Calculated properties

According to r2SCAN+rVV10, the etch step *Si + *NH2 + HCl(g) → *Si-Cl + NH3(g) (HCl turning NH2 into NH3; once the site has reacted with 2 HCl) on bare β-Si3N4(0001) (1.50 nm² cell) (remark: the surface is metastable, as it has a lower form) has a Si-Cl distance at the transition state (a bond that the reaction forms) of 2.33 Å, a N-H distance at the transition state (a bond that the reaction forms) of 2.15 Å, a scissile Cl–H bond length in the transition structure of 1.31 angstrom, a N-Si distance at the transition state (a bond that the reaction breaks, shorter of two) of 1.75 Å, a N-Si distance at the transition state (a bond that the reaction breaks, longer of two) of 2.70 Å and a lower bound on the magnitude of the TS imaginary frequency of 367 1/cm.

At the r2SCAN+rVV10 level, the etch step (*CH2)(*O)2SiF + HCl(g) → (*O)2SiClF + *CH3 (HCl breaking the Si-C back bond; CH2 in place of one of the site's O neighbours) on SiO2(101) (α-cristobalite) with a surface hydroxyl density of 4.9 nm⁻² in the form of single silanols (1.63 nm² surface cell) shows a silicon-chlorine distance in the transition-state geometry, for the bond that forms of 2.55 angstrom, a carbon-hydrogen distance in the transition-state geometry, for the bond that forms of 1.19 angstrom, a r(Cl-H) at the TS, bond broken of 1.91 angstrom, a r(Si-C) at the TS, bond broken of 2.12 angstrom and a minimum possible magnitude of the TS imaginary frequency of 285 1/cm.

At the r2SCAN+rVV10 level, the reaction Cl* + SiH4 → H* + SiH3Cl on Si(100)-2×1:Cl, with a single Cl on every dimer atom (1.18 nm² supercell) shows a Si–Cl separation at the saddle point for the bond that forms of 2.45 angstrom, a H–Si separation at the saddle point for the bond that forms of 1.62 angstrom, a d_TS(Cl–Si) of the bond cleaved in the reaction of 2.42 angstrom, a d_TS(Si–H) of the bond cleaved in the reaction of 1.71 angstrom, a TS imaginary frequency (lower bound) of 322 1/cm and a ZPE correction to E_TS (reference: separated reactants) of 0.04 eV.

At the r2SCAN+rVV10 level, the reaction SiMe2Cl2 → SiMe2Cl* + Cl* (SiMe2Cl2 = dichlorodimethylsilane) on clean TiN(100) (1.16 nm² supercell) shows a d_TS(Si–Cl) of the bond cleaved in the reaction of 3.48 angstrom, a TS imaginary frequency (lower bound) of 56 1/cm and a ZPE correction to E_TS (reference: separated reactants) of 0.01 eV.

According to r2SCAN+rVV10, the reaction Cl* + SiH2Cl2 → H* + SiHCl3 on Si0.5Ge0.5(100)(2×1) at 1 ML Cl coverage (one Cl on each dimer atom) (1.22 nm² supercell) (remark: one random arrangement of the alloy) has a Si–Cl separation at the saddle point for the bond that forms of 2.63 angstrom, a H–Ge separation at the saddle point for the bond that forms of 1.76 angstrom, a d_TS(Si–H) of the bond cleaved in the reaction of 1.60 angstrom, a d_TS(Cl–Ge) of the bond cleaved in the reaction of 2.85 angstrom, a TS imaginary frequency (lower bound) of 97 1/cm and a ZPE correction to E_TS (reference: separated reactants) of -0.01 eV.

According to r2SCAN+rVV10, the etch step (*Ge)SiHF2 + HCl(g) → *GeH + SiHClF2(g) (HCl breaking the last Si-Ge back bond) on Ge(111), with one H on each top Ge atom (1.25 nm² cell) has a Si-Cl distance at the transition state (a bond that the reaction forms) of 2.59 Å, a Ge-H distance at the transition state (a bond that the reaction forms) of 1.88 Å, a scissile Cl–H bond length in the transition structure of 1.71 angstrom, a scissile Si–Ge bond length in the transition structure of 2.69 angstrom and a lower bound on the magnitude of the TS imaginary frequency of 623 1/cm.

At the r2SCAN+rVV10 level, the reaction SiMe2Cl2 → SiC2H6* + Cl* + Cl* (in which further bonds part too; SiMe2Cl2 = dichlorodimethylsilane) on clean Ru(0001) (1.01 nm² supercell) shows a d_TS(Si–Cl) of the bond cleaved in the reaction of 2.18 angstrom and a TS imaginary frequency (lower bound) of 177 1/cm.

At the r2SCAN+rVV10 level, the etch step (*NH)2(*O)Si(OH) + HCl(g) → (*NH)2(*O)SiCl + H2O(g) (HCl replacing OH) on a-Si2N2O slab carrying 1.7 NH2, 3.4 OH and 3.4 NH per nm² of surface (1.18 nm² slab cell, reaction at the Si with starting bonds of 1.62 and 1.66 Å to O and 1.70 and 1.73 Å to N, of which the 1.62 Å one is cleaved) (remark: one patch of a glass that a learned potential made; one site of one small amorphous model; the surface is metastable, as it has a lower form) shows a Si-Cl distance at the transition state (a bond that the reaction forms) of 2.20 Å, a O-H distance at the transition state (a bond that the reaction forms) of 0.97 Å, a scissile Cl–H bond length in the transition structure of 2.23 angstrom and a scissile Si–O bond length in the transition structure of 2.41 angstrom.